First-principles data

Cu2MgSiSe3S (Cm) was studied in r2SCAN+rVV10, where its V/N equals 21 Å³/atom.